Computed values

Si(100)-(2×1), with one Cl on each dimer atom, etch step Cl(g) → Cl (on its neighbour Si), with none of the surface's bonds parted (the first reaction of Cl• near the C-Si back bond of (*Si)2(*SiCl)CCl; C in place of the reacting Si atom), 1.18 nm² cell | RPBE//r²SCAN+rVV10 (remark: r2SCAN+rVV10 missed its lab check on barriers; a structure isn't fully relaxed; another bond may react more easily; its electronic state is in doubt; semilocal DFT tends to lower or remove radicals' barriers; the etchant has already bound at the start; the saddle may be that of another motion) | activation barrier from the start of the path: 0.04 eV
β-Si<sub>3</sub>N<sub>4</sub>(0001) with respective NH<sub>2</sub> and NH surface densities of 6.0 and 6.0 nm⁻², reaction N-H* + SiH3Me → N-SiH2Me* + H2 (first ligand exchange), 1.50 nm² cell | HSE06-D3(BJ)//r²SCAN+rVV10 (remark: r2SCAN+rVV10 missed its lab check on barriers) | activation energy E<sub>a</sub> measured from the adsorbed state: 1.43 eV | barrier height measured from the separated reactants: 1.07 eV | E(TS) − E(adsorbed products): 1.82 eV | overall barrier height including desorption, max(E<sub>j</sub> − E<sub>i</sub>) over all states i and later states j: 1.43 eV
(100) HfF<sub>4</sub>, ligand transfer F* + Zn(CH3)2 → CH3* + ZnF(CH3), which hands CH3 to a top Hf atom (originally bonded to 6 F), 1.52 nm² cell | ωB97M-V//r²SCAN+rVV10 (remark: r2SCAN+rVV10 missed its lab check on barriers; the saddle covers only part of the step; the saddle may be that of another motion) | E<sub>a</sub> from the adsorbed state: 0.20 eV | E<sub>TS</sub> − E<sub>separated</sub> reactants: -0.64 eV | reverse reaction barrier with the products still adsorbed: 0.19 eV | highest overall barrier between any state and a later state, with the desorption step counted: 1.98 eV
a-InGaZnO<sub>4</sub> with 6.9 OH/nm², reaction O-BCl2* + H2O → O-BCl(OH)* + HCl (co-reactant's ligand exchange; following O-H* + BCl3 → O-BCl2* + HCl; the grafted B is bonded to one O and one OH of the surface), 1.16 nm² cell | HSE06-D3(BJ)//r²SCAN+rVV10 (remark: r2SCAN+rVV10 missed its lab check on barriers; one patch of a glass that a learned potential made; the barrier may be largely the molecule's release from another site; the saddle covers only part of the step; the saddle may be that of another motion; the starting surface has a lower form) | kinetic barrier, largest minimum-to-TS energy rise: 0.59 eV | E<sub>TS</sub> − E(separated reactants): -0.40 eV
hydroxylated rutile SnO2(110), with 4.7 terminal OH and 4.7 bridging OH per nm², reaction O-H* + AlMe3 → O-AlMe2* + CH4 (first ligand exchange), 1.29 nm² cell | HSE06-D3(BJ)//r²SCAN+rVV10 (remark: r2SCAN+rVV10 missed its lab check on barriers; other bonds change too; sensitive to the slab's thickness) | E<sub>a</sub> from the adsorbed state: 0.15 eV | E<sub>TS</sub> − E(separated reactants): -1.26 eV | reverse activation barrier measured from the adsorbed final state: 1.94 eV | energetic span δE, max(E<sub>j</sub> − E<sub>i</sub>) with state j after state i, desorption included: 0.22 eV
Si0.5Ge0.5(100)-(2×1), with one H on each dimer atom, etch step (*Ge)(*Si)Ge(OH)2 + H2O(g) → (*Ge)Ge(OH)3 + *SiH (H2O breaking the Ge-Si back bond; once the site has reacted with 1 H2O), at the Ge that starts bonded to O at 1.79, O at 1.80, Si at 2.40 and Ge at 2.44 Å, whose 2.40 Å bond breaks, 1.22 nm² cell | HSE06-D3(BJ)//r²SCAN+rVV10 with a ωB97M-V cluster correction (remark: r2SCAN+rVV10 missed its lab check on barriers; one random arrangement of the alloy) | E<sub>a</sub> (from the adsorbed state): 1.77 eV | energy of the transition state with respect to the infinitely separated reactants: 1.32 eV | ΔE‡_rev: 1.35 eV
clean GaAs(110), reaction WF6 → WF5* + F* (dissociative adsorption), 1.35 nm² cell | r²SCAN+rVV10 (remark: this method missed its lab check on barriers) | E<sub>a</sub> from the adsorbed state: 0.62 eV | E<sub>TS</sub> − E(separated reactants): 0.11 eV | backward reaction barrier: 0.48 eV | energetic span δE, max(E<sub>j</sub> − E<sub>i</sub>) with state j after state i: 0.62 eV
Ge(001)-(2×1):H surface, apart from the reacting sites, reaction CH3* + H* → CH4(g) (recombinative desorption) at the two atoms of one dimer (Ge-CH3 and Sn-H), 2.56 nm² cell | HSE06-D3(BJ)//r²SCAN+rVV10 with a ωB97M-V cluster correction (remark: r2SCAN+rVV10 missed its lab check on barriers; the surface rearranged as it relaxed) | forward activation energy: 2.35 eV | reverse activation barrier measured from the adsorbed final state: 1.76 eV
α-cristobalite SiO<sub>2</sub>(101) slab terminated by 4.9 single Si–OH groups per nm² of surface, etch step (*O)SiF(CH3)2 + H2O(g) → *OH + SiF(CH3)2(OH)(g) (H2O breaking the last Si-O back bond), 1.63 nm² cell | r²SCAN+rVV10 (remark: this method missed its lab check on barriers) | E<sub>a</sub> (from the adsorbed state): 1.56 eV | energy of the transition state with respect to the infinitely separated reactants: 0.85 eV | E(TS) − E(adsorbed products): 1.25 eV
2×1-reconstructed Ge(100) with each dimer atom terminated by one H, reaction Ge-H* + ZrCl4 → Ge-ZrCl3* + HCl (ligand exchange on a hydrogen-ended surface), 1.28 nm² cell | HSE06-D3(BJ)//r²SCAN+rVV10 (remark: not checked against measurements) | E<sub>a</sub> from the adsorbed state: 1.40 eV | E<sub>TS</sub> − E(separated reactants): 0.58 eV | reverse activation barrier measured from the adsorbed final state: 0.21 eV | energetic span δE, max(E<sub>j</sub> − E<sub>i</sub>) with state j after state i, desorption included: 1.62 eV
(110)-oriented AlAs surface, otherwise free of adsorbates, reaction AsH3(g) + Cl* → AsH2* + HCl(g) (exchange with a surface group; the molecule's H atom bonds to the surface group's Cl atom, and the rest of the molecule stays on the surface) at a surface Al atom, a neighbouring As bears H, 1.36 nm² cell | r²SCAN+rVV10 (remark: not checked against measurements; the barrier may be largely the molecule's release from another site; the saddle may be that of another motion) | activation energy E<sub>a</sub> measured from the adsorbed state: 1.88 eV | barrier height measured from the separated reactants: 0.84 eV | E(TS) − E(adsorbed products): 0.08 eV | overall barrier height including desorption, max(E<sub>j</sub> − E<sub>i</sub>) over all states i and later states j: 2.37 eV
H-covered InN(000-1) surface, reaction Al(CH3)3(g) + H* → Al(CH3)2* + CH4(g) (exchange with a surface group; the molecule's C atom bonds to the surface group's H atom, and the rest of the molecule stays on the surface) at a surface N atom, H on three top atoms in four, 1.30 nm² cell | HSE06-D3(BJ)//r²SCAN+rVV10 (remark: not checked against measurements) | E<sub>a</sub> from the adsorbed state: 1.64 eV | E<sub>TS</sub> − E(separated reactants): -0.98 eV | reverse activation barrier measured from the adsorbed final state: 0.52 eV
amorphous La2Si2O7, reaction Si-O + CH3OH → Si-OCH3 + H-O of one molecule with one Si-O bond, at one 1.63 Å bond picked for a low transition state and for a low product, with the attacked Si bonded to 4 O, and the leaving O to 1 Si and 2 La at angles of 100° and 130° to the bond | rev-vdW-DF2 on r²SCAN+rVV10 geometries (remark: barely checked against measurements; a learned potential made the glass; other bonds change too; probably about 0.2 eV too low, to judge by coupled cluster on molecules; the search is unsure in glasses with a metal; the highest of 2 saddles; includes the molecule's move from another atom, where it may react more easily) | reaction barrier measured from the molecule's most stable state beside the bond: 0.26 eV
clean AlN(000-1) 2x2, Al adatom model, reaction N2H4(g) → NH2* + NH2* (dissociative adsorption; NH2 goes to the Al adatom and NH2 to the N rest atom) at an adatom and the nearest rest atom (bare Al and bare N), 1.00 nm² cell | ωB97M-V//r²SCAN+rVV10 (remark: r2SCAN+rVV10 missed its lab check on barriers) | E<sub>a</sub> from the adsorbed state: 1.73 eV | E<sub>TS</sub> − E(separated reactants): -0.51 eV | backward reaction barrier: 2.84 eV
clean InAs(001)-β2(2×4), reaction SiH4(g) → SiH3* + H* (dissociative adsorption; SiH3 goes to the As atom and H to the In atom) at a threefold atom at the trench's edge and the dimer atom that it bears (bare In and bare As), 2.96 nm² cell | rev-vdW-DF2//r²SCAN+rVV10 (remark: r2SCAN+rVV10 missed its lab check on barriers) | E<sub>a</sub> from the adsorbed state: 1.26 eV | E<sub>TS</sub> − E(separated reactants): 0.97 eV | backward reaction barrier: 1.21 eV | energetic span δE, max(E<sub>j</sub> − E<sub>i</sub>) with state j after state i: 1.26 eV
otherwise clean InP(111)A-2×2, reaction AsH3(g) + Cl* → AsH2* + HCl(g) (exchange with a surface group; the molecule's H atom bonds to the surface group's Cl atom, and the rest of the molecule stays on the surface) at a surface In atom, a neighbouring P bears H, 1.80 nm² cell | HSE06-D3(BJ)//r²SCAN+rVV10 (remark: not checked against measurements; the barrier may be largely the molecule's release from another site; the saddle may be that of another motion) | E<sub>a</sub> from the adsorbed state: 1.11 eV | E<sub>TS</sub> − E(separated reactants): 0.44 eV | reverse activation barrier measured from the adsorbed final state: 0.10 eV | energetic span δE, max(E<sub>j</sub> − E<sub>i</sub>) with state j after state i, desorption included: 1.52 eV
otherwise clean (11-20)-oriented GaN surface, reaction H2(g) + C2H5* → H* + C2H6(g) (exchange with a surface group; the molecule's H atom bonds to the surface group's C atom, and the rest of the molecule stays on the surface) at a surface Ga atom, a neighbouring N bears H, 1.14 nm² cell | rev-vdW-DF2//r²SCAN+rVV10 (remark: not checked against measurements) | E<sub>a</sub> from the adsorbed state: 1.07 eV | E<sub>TS</sub> − E(separated reactants): 0.96 eV | reverse activation barrier measured from the adsorbed final state: 1.02 eV | energetic span δE, max(E<sub>j</sub> − E<sub>i</sub>) with state j after state i, desorption included: 1.07 eV
RuAl(110) at a terrace Br density of 1.0 per nm², etch step *RuBr + *Br → RuBr2(g) (the Ru is an adatom, and takes Br from the terrace), 1.00 nm² cell | rev-vdW-DF2//r²SCAN+rVV10 (remark: not checked against measurements; a higher saddle may lie on the way; its electronic state is in doubt; r2SCAN+rVV10's magnetism here may be an artefact) | barrier height: 0.60 eV | reverse reaction barrier with the products still adsorbed: 0.38 eV
hydroxylated m-HfO<sub>2</sub>(-111) with 2.3 terminal and 2.3 bridging OH groups per nm², reaction O-Si(OEt)3* + H2O → O-Si(OH)(OEt)2* + EtOH (co-reactant's ligand exchange; following O-H* + Si(OEt)4 → O-Si(OEt)3* + EtOH; the grafted Si is bonded to two O of the surface), 1.31 nm² cell | ωB97M-V//r²SCAN+rVV10 (remark: r2SCAN+rVV10 missed its lab check on barriers; a higher saddle may lie on the way; the barrier may be largely the molecule's release from another site) | E<sub>a</sub> from the adsorbed state: 1.98 eV | E<sub>TS</sub> − E(separated reactants): 0.60 eV
1L WSe<sub>2</sub>, etch step O3(g) → O (on 1 Se) + O2 (near the surface, with no covalent bond to it) (O3 breaking its O-O bond), 1.51 nm² cell | r²SCAN+rVV10 (remark: not checked against measurements; a spin crossing wasn't calculated) | E<sub>a</sub> from the adsorbed state: 0.70 eV | E<sub>TS</sub> − E<sub>separated</sub> reactants: 0.36 eV | highest overall barrier between any state and a later state on the energy profile: 0.70 eV
fluorinated α-phase Al<sub>2</sub>O<sub>3</sub>(0001) with 15.3 F per square nanometre, ligand transfer F* + TiCl4 → Cl* + TiFCl3, which hands Cl to a top Al atom (originally bonded to 3 O and 3 F; already with 1 Cl in place of as many F), 1.37 nm² cell | r²SCAN+rVV10 (remark: this method missed its lab check on barriers; a higher saddle may lie on the way; a surface atom is also pulled from its site) | E<sub>a</sub> from the adsorbed state: 2.18 eV | E<sub>TS</sub> − E<sub>separated</sub> reactants: 1.81 eV | reverse reaction barrier with the products still adsorbed: 0.19 eV
AlF<sub>3</sub> (amorphous), ligand transfer F* + Hacac → acac* + HF, which hands acac to a top Al atom (originally bonded to 5 F), 1.39 nm² cell | RPBE//r²SCAN+rVV10 (remark: r2SCAN+rVV10 missed its lab check on barriers; a higher saddle may lie on the way; a lower path may exist; one site of one small amorphous model; the barrier may be largely the molecule's release from another site) | E<sub>a</sub> from the adsorbed state: 1.24 eV | E<sub>TS</sub> − E<sub>separated</sub> reactants: 0.22 eV | reverse reaction barrier with the products still adsorbed: 0.46 eV
wurtzite-phase ZnO(0001) ALD starting surface with 5.6 bridging hydroxyls (OH) per nm², reaction O-Sn(OMe)3* + H2O → O-Sn(OH)(OMe)2* + MeOH (co-reactant's ligand exchange; following O-H* + Sn(OMe)4 → O-Sn(OMe)3* + MeOH; the grafted Sn is bonded to one O and one OH of the surface), 1.08 nm² cell | r²SCAN+rVV10 (remark: this method missed its lab check on barriers; a higher saddle may lie on the way; the barrier may be largely the molecule's release from another site; the polar slab has an unscreened field) | E<sub>a</sub> from the adsorbed state: 0.91 eV | E<sub>TS</sub> − E(separated reactants): -0.40 eV | reverse activation barrier measured from the adsorbed final state: 0.30 eV | energetic span δE, max(E<sub>j</sub> − E<sub>i</sub>) with state j after state i, desorption included: 1.29 eV
W(110) clean surface, reaction Et* → CH2=CH2* + H* (ligand's decomposition on a metal; following C2H6 → Et* + H), 1.13 nm² cell | rev-vdW-DF2//r²SCAN+rVV10 | forward activation energy: 0.26 eV | backward reaction barrier: 0.66 eV